{"compound": "ordered Hg₀.₅Zn₀.₅S₀.₅Se₀.₅", "space_group": "No. 186", "method": "r²SCAN", "lowest optical phonon at the zone centre (negative if imaginary) [cm⁻¹]": 22.24}